| crystal | symmetry | system | functional | remark | smallest-magnitude ¹¹⁹Sn A-tensor principal component [MHz] | intermediate-magnitude principal value of the ¹¹⁹Sn hyperfine tensor [MHz] | principal ¹¹⁹Sn hyperfine coupling constant of largest magnitude [MHz] |
|---|---|---|---|---|---|---|---|
| rutile tin dioxide | P42/mnm | Os_Sn defect, charge +3, spin 1/2, about D2h symmetry, nucleus: Sn with 6 O at 2.03 to 2.23 Å, 3.8 Å from the atom with the most spin, mean of 4 alike | HSE06 hybrid DFT | the isotropic part lacks core polarization | -10.1 | -11.3 | -21.2 |